Calculations on the reaction Ta-O-H* + SiH3(NiPr2) → Ta-O-SiH3* + HNiPr2 (next cycle's ligand exchange; following O-H* + TaCl5 → O-TaCl4* + HCl and then O-TaCl4* + H2O → O-TaCl3(OH)* + HCl and then O-TaCl3(OH)* + H2O → O-TaCl2(OH)2* + HCl and then O-TaCl2(OH)2* + H2O → O-TaCl(OH)3* + HCl and then O-TaCl(OH)3* + H2O → O-Ta(OH)4* + HCl; the grafted Ta is bonded to one O and one OH of the surface) on α-cristobalite SiO2(101) with 4.9 single silanols per nm² (1.63 nm² cell) with r²SCAN+rVV10 yield a highest occupied level of the slab relative to the vacuum level before the reaction of -7.53 eV, a lowest unoccupied energy level of the starting slab with respect to vacuum of -1.79 eV, a highest occupied level of the slab relative to the vacuum level after the reaction and removal of any gaseous product of -7.65 eV and an E_LUMO − E_vac of the slab after reaction, with any gaseous byproduct removed of -1.91 eV.
With r²SCAN+rVV10, we obtain for the reaction O-H* + AlBr3 → O-AlBr2* + HBr (first ligand exchange) on monoclinic HfO2(-111) bearing 2.3 terminal OH and 2.3 bridging OH per nm² (hydroxylated) (1.31 nm² supercell) a highest occupied level of the slab relative to the vacuum level before the reaction of -7.02 eV and a lowest unoccupied energy level of the starting slab with respect to vacuum of -2.18 eV.
With r²SCAN+rVV10, we obtain for the etch step (*N)2(*NH)Si(NH2) + HF(g) → (*N)(*NH)SiF(NH2) + *NH (HF breaking the Si-N back bond (to *N)) on amorphous Si3N4 with 4.3 NH2 and 4.3 NH per nm² (at the Si that starts bonded to N at 1.71, N at 1.71, N at 1.81 and N at 1.85 Å, whose 1.85 Å bond breaks, 1.16 nm² cell) (remark: one patch of a glass that a learned potential made; one site of one small amorphous model; the surface is metastable, as it has a lower form) a highest occupied level of the slab relative to the vacuum level before reaction of -4.52 eV and a pre-reaction lowest unoccupied energy level of the slab with respect to vacuum of -0.78 eV.
Calculations on the reaction Ge2H6(g) → Ge2H5* + H* (dissociative adsorption) at facing atoms of two dimer rows (bare Si and bare Si) on bare (001) face of silicon in its (2×1) phase (2.36 nm² supercell) with r²SCAN+rVV10 (remark: its k-points omit Γ, so the gap may be too wide) yield a highest occupied level of the slab relative to the vacuum level before the reaction of -5.35 eV and a lowest unoccupied energy level of the starting slab with respect to vacuum of -4.77 eV.
Calculations on the etch step (*Ge)(*GeH)2GeF + F2(g) → (*GeH)2GeF2 + *GeF (F2 breaking the Ge-Ge back bond) on Ge(110), with one H on each top Ge atom (1.36 nm² cell) with r²SCAN+rVV10 (remark: its k-points omit Γ, so the gap may be too wide) yield a highest occupied level of the slab relative to the vacuum level before reaction of -5.18 eV, a pre-reaction lowest unoccupied energy level of the slab with respect to vacuum of -3.05 eV, a highest occupied energy level of the slab relative to vacuum after the reaction step and removal of any gaseous product of -5.69 eV and a vacuum-referenced energy of the slab's lowest unoccupied state after reaction and desorption of any volatile product of -3.59 eV.